First-principles data

## SrCaFeN2 (space group C2/m, #12), -2.25% axial strain along [100] at fixed cross-section
PBEsol+DMFT results
calculated Eg: 0.4 eV

## ordered ZrNb2MoSi1.5Ge0.5 (space group C2, #5)
PET-OMAD-S (machine-learned potential) results
remark: without LO-TO splitting
highest optical phonon frequency at Γ: 379 cm⁻¹

## Sn2Cd3Se3Te2 (space group R3m, #160)
r²SCAN results
electron effective mass m*: 0.65 m_0

## Ti2Ge (space group I4/mcm)
BEEF-vdW results
remark: doubtful: it includes the strain energy of another functional's geometry
ΔEf: -0.5 eV/atom

## K2In (space group P6/mmm, #191)
PBEsol results
D(E) averaged from about 0.2 eV below to about 0.2 eV above EF: 0.683 states/eV per atom
average Fermi velocity: 3.583 10⁵ m/s
modulus of rigidity (Hill average): 4.28 GPa
aggregate Young's modulus Y (VRH): 11.22 GPa
C11: 20.16 GPa
C12: 10.57 GPa

## Sn2MnSe3S3 (space group Cm), +1% biaxial strain in the (001) plane
rVV10 results
net magnetic moment μ: 0.3 μ_B/atom

## W2MnPtNi2 (space group P4mm), -0.8% biaxial strain in the (100) plane
r²SCAN results
D(E) averaged from about 0.4 eV below to about 0.4 eV above EF: 0.760 states/eV per atom
highest spin moment of any atom: 3.376 Bohr magnetons

## AgRbLi2Te2 (space group P4mm, #99)
ωB97X results
calculated Eg: 4.5 eV

## Zr3TaC4 (space group Pm-3m, #221)
PET-MAD-S 1.6 (machine-learned potential) results
volume per atom: 13 Å³ per atom

## TaWMo4CuIr (space group Pmm2), +3% biaxial strain in the (010) plane
r²SCAN results
remark: doubtful
strain energy: 42.99 meV per atom

## Ge2SiN4 (space group I-42d, #122)
HSE06 results
volume per atom: 11 Å³ per atom

## HgSbAs (space group C2/m, #12)
optB88-vdW results
D(E) averaged from about 0.2 eV below to about 0.2 eV above EF: 0.324 states/eV per atom

## ordered In0.5Al0.5P0.5Sb0.5 (space group P2_1/m, #11)
PBEsol results
volume per atom: 22 Å³ per atom

## RuCoNi2Si8 (space group R-3m, #166), at 3 GPa
HISS results
volume per atom: 13 Å³ per atom

## cotunnite-type cadmium(II) fluoride
PET-MAD-S 1.6+D3(BJ) (machine-learned potential) results
bulk elastic modulus: 98 GPa
measured: CdF2 (Fm-3m): bulk modulus 105.4 GPa (adiabatic)

## Cs2YScSe4 (space group P-3m1)
HSE06 results
bulk elastic modulus: 39 GPa

## antifluorite magnesium germanide, +2% axial strain along [001] at fixed cross-section
HSE06 results
mean nearest-neighbour distance: 2.779 angstrom
shortest Mg nearest-neighbour distance: 2.779 angstrom
maximum first-shell Mg–neighbour separation r_max: 2.779 angstrom

## C6H22Br4N2Sn (space group P-1, #2), at 4 GPa
LDA results
calculated Eg: 4.0 eV

## LaOs2Zn2C (space group P4/mmm, #123)
PBEsol results
lowest optical-branch frequency at the BZ center (negative for an imaginary mode): 96.41 cm⁻¹

## Mo2GaC (space group R-3m, #166)
PBEsol+SOC results
D(E) averaged from about 0.2 eV below to about 0.2 eV above EF: 0.984 states/eV per atom
average Fermi velocity: 3.556 10⁵ m/s

## Pd4AgAu2 (space group C2, #5), C2 ordering
PET-OMat-S (machine-learned potential) results
volume per atom: 16 Å³ per atom

## HfPd (space group P4/nmm, #129), (110) biaxial strain, ε = +3%
r²SCAN results
perpendicular strain ε⊥ along the (110) normal: -2.041 %

## Ti2Co4CuRh (space group P4/mmm, #123), at 2.5 GPa
PBEsol results
D(E) averaged from about 0.4 eV below to about 0.4 eV above EF: 1.028 states/eV per atom
spin polarization ratio near the Fermi energy: -19.22 %
highest spin moment of any atom: 0.627 Bohr magnetons

## 2H-copper(I) aluminate, (10-10) biaxial strain, ε = +0.5%
PBEsol results
electron effective mass m*: 0.66 m_0

## M-Nb2O5 (space group I4/mmm), -1% uniaxial strain along [110]
PBEsol results
remark: without LO-TO splitting
highest optical phonon frequency at Γ: 1008 cm⁻¹
measured: unstrained Nb2O5 (H, P2/m): highest zone-centre phonon 995 cm⁻¹ (298 K)

## KTlCdSnSe4 (space group I222, #23)
PBEsol results
volume per atom: 27 Å³ per atom

## C5H3I2N (space group Fmm2, #42), at 3 GPa
r2SCAN+D4 results
calculated lowest direct bandgap: 3.410 eV

## ordered Ag2Te0.5S2.5 (space group I4/m, #87), at 7.5 GPa
r²SCAN results
cell parameter a: 8.295 angstrom
cell parameter along the c axis: 5.199 angstrom
D_calc: 6.678 g/cm³
mean nearest-neighbour distance: 2.573 angstrom
shortest Ag nearest-neighbour distance: 2.568 angstrom
maximum first-shell Ag–neighbour separation r_max: 2.686 angstrom

## MgScAlTe4 (space group I-4), -0.5% uniaxial strain along [110]
LDA results
calculated Eg: 1.2 eV

## Mn3Si (space group Pm-3n), at 4 GPa
PBEsol results
D(E) averaged from about 0.2 eV below to about 0.2 eV above EF: 1.388 states/eV per atom
spin polarization ratio near the Fermi energy: 33.70 %
highest spin moment of any atom: 0.505 Bohr magnetons
measured: Mn3Si (Heusler type, Fm-3m) at ambient pressure: ordered moment 0.2 μB (for Mn, Mn II site, approximate)

## CdZnS2 (space group P-4m2), +1.6% biaxial strain in the (110) plane
vdW-DF-cx results
volume per atom: 22 Å³ per atom

## Sr3CoBi2O9 (space group P-3m1, #164)
HSE06 results
D(E) averaged from about 0.4 eV below to about 0.4 eV above EF: 0.182 states/eV per atom
spin polarization ratio near the Fermi energy: -52.74 %
highest spin moment of any atom: 2.656 Bohr magnetons